{"compound": "iPrOH adsorbed on Si(111), with one CH3 on each top Si atom", "system": "coverage 0.87 per nm², intact", "method": "r2SCAN+rVV10", "deformation energy of the substrate [eV]": 0.01, "energy cost of distorting the adsorbate from its free geometry to its adsorbed geometry [eV]": 0.00, "interaction energy of the deformed adsorbate and surface [eV]": -0.29, "nonlocal correlation contribution to the adsorption energy (dispersion) [eV]": -0.18}